DFT results

rhombohedral Zn7S4Te3 [R3m, #160], I atom occupying a Te lattice site (site 1 of 3), 1 of 9 replaced by r2SCAN → lattice constant a 4.052 Å, lattice constant c 69.73 Å, mean distance from the doped site to its 4 nearest neighbours 2.830 Å, change in volume per atom 1.468 %
monoclinic NbLaBa2O6 [C2/m, #12], S atom occupying an O lattice site (5-fold site), 1 of 24 replaced by HISS → theoretical widest gap near the Fermi level 4.764 eV, theoretical gap between filled and empty levels 4.764 eV
orthorhombic Ni2Si [Pmmn, #59], (010) facet, 9.4 Å thick film by r²SCAN+rVV10 → surface energy 2.41 J/m2
MoNiSi [Pnma], (010) surface, 9.0 Å film by r2SCAN → work function 4.68 eV
rhombohedral Ni8LaCa3 [R3m, #160] by TM (remark: doubtful: it includes the strain energy of another functional's geometry) → formation energy -0.13 eV/atom
orthorhombic FeNb2Ta3 [Cmmm, #65], neutral Ta vacancy (next to 4 Fe, 4 Nb and 6 Ta), 24-atom simulation cell by PBEsol → density of states within about 0.4 eV of the Fermi level 1.027 states/eV per atom, net spin moment of the cell 0.000 μB, largest spin moment on one atom 0.000 μB
V4N2PAs [P-6m2], (11-20) surface, 4.5 Å film by r²SCAN+SOC (remark: doubtful: it includes the strain energy of another functional's geometry) → surface energy 1.62 J/m2
monoclinic PtNbS2Se2 [Pm, #6], 2D slab, number of layers: 5 by r²SCAN+D3(BJ) → cleavage energy 0.50 J/m2
rhombohedral Hf3N [R-3c, #167], Zr atom occupying a Hf lattice site, 1 of 24 replaced by optB88-vdW → density of states within about 0.4 eV of the Fermi level 0.672 states/eV per atom
trigonal Pb2MgS2Se [P3m1, #156], (11-20) facet, 10.1 Å thick film by WC → electron affinity 3.75 eV
monoclinic Sn2Tl3AlLa3 [Cm, #8] by r2SCAN → density 8.033 g/cm³, mean distance to the nearest neighbour 2.978 Å, lattice constant a 12.39 Å, lattice constant b 4.702 Å, lattice constant c 9.367 Å, β of the conventional cell 101.3 °
La2RhSi3 [P6/mmm], neutral Si interstitial, 24-atom cell by rev-vdW-DF2 → density of states within about 0.4 eV of the Fermi level 0.384 states/eV per atom